We ran r2SCAN meta-GGA on N diffusion along the coincidence interface of Ir(111) with N-terminated WC-type TaN(0001) (periodic interface cell with 16:13 surface cells, 13.9° between the lattices, TaN strain 2.7% × 2.7%) (remark: this method missed its lab check; an idealized interface; some host atoms leave their sites in the lowest form) and found that its ΔE for moving the solute from its most stable bulk Ir site to the segregation site (negative = downhill) is -1.52 eV.
When the Ta impurity in a Σ7 [-111](321) symmetric tilt boundary of FCC Ir (1.21 solutes per nm² of boundary) is calculated with r2SCAN meta-GGA (remark: this method missed its lab check), the ΔE_seg of the lowest-energy segregation site vs. the most stable bulk Ir site (negative = favourable) is -0.16 eV.
When Al hopping along the Ir/TiN coincidence interface (Ir(111) ∥ TiN(111), Ti-terminated) (periodic interface cell with 16:13 surface cells, 13.9° between the lattices, TiN strain 0.8% × 0.8%) is calculated with r2SCAN meta-GGA (remark: this method missed its lab check; an idealized interface; metastable, as the host can rebuild around the defect), the ΔE for moving the solute from its most stable bulk Ir site to the segregation site (negative = downhill) is -0.04 eV.
We ran r2SCAN meta-GGA on Pd diffusion along the Ir(111)/O-terminated α-quartz SiO₂(0001) coincidence interface (periodic interface cell with 13:4 surface cells, 13.9° between the lattices, SiO₂ strain -0.4% × -0.4%) (remark: this method missed its lab check; an idealized interface) and found that its ΔE for moving the solute from its most stable bulk Ir site to the segregation site (negative = downhill) is -0.92 eV.
When B diffusion along the coincidence interface of Ir(111) with Si-terminated 3C-SiC(111) (periodic interface cell with 4:3 surface cells, 30° between the lattices, SiC strain 1.9% × 1.9%) is calculated with RPBE (remark: the same calculation in r2SCAN missed its lab check; an idealized interface), the ΔE for moving the solute from its most stable bulk Ir site to the segregation site (negative = downhill) is -1.05 eV.
When C diffusion along the coincidence interface of Ir(111) with two sheets of graphene (cell matching 13:16, misorientation 13.9°, strain on graphene -0.5%/-0.5%) is calculated with rev-vdW-DF2 (remark: the same calculation in r2SCAN missed its lab check; an idealized interface), the ΔE for moving the solute from its most stable bulk Ir site to the segregation site (negative = downhill) is -2.02 eV.